protonolysis reaction RuClF(CO)₃(g) + HF(g) → RuF₂(CO)₃(g) + HCl(g)
functional: ωB97X-D3(BJ)
Ru-Cl distance (reacting bond in the first reactant): 2.30 Å
Ru-Cl Mayer bond order (reacting bond in the first reactant): 0.96
Hirshfeld charge on the Ru in the first reactant: 0.45 e
H-F distance (reacting bond in the second reactant): 0.93 Å
H-F Mayer bond order (reacting bond in the second reactant): 0.97

formation of RuCl₃ and CH₃Cl from RuCl₄ and CH₃ via gas-phase abstraction
functional: ωB97X-D3(BJ)
remark: a ground state's spin is unsure
Ru-Cl distance (reacting bond in the first reactant): 2.16 Å
Ru-Cl Mayer bond order (reacting bond in the first reactant): 1.10
Hirshfeld charge on the Ru in the first reactant: 0.51 e

the gas-phase ligand exchange RuHCl3 + SiH4 → RuH2Cl2 + SiH3Cl
functional: ωB97X-D3(BJ)
remark: a ground state's spin is unsure
Ru-Cl distance (reacting bond in the first reactant): 2.16 Å
Ru-Cl Mayer bond order (reacting bond in the first reactant): 1.07
Hirshfeld charge on the Ru in the first reactant: 0.44 e

the reactant complex of the gas-phase protolysis RuCl2(CO)3 + HCOOH → Ru(HCOO)Cl(CO)3 + HCl, singlet
functional: ωB97X-D3(BJ)
Ru-Cl distance (bond that the reaction breaks): 2.40 Å
Ru-Cl Mayer bond order (bond that the reaction breaks): 0.75
H-O distance (bond that the reaction breaks): 1.01 Å
H-O Mayer bond order (bond that the reaction breaks): 0.84
Ru-O distance (bond that the reaction forms): 2.15 Å
Ru-O Mayer bond order (bond that the reaction forms): 0.30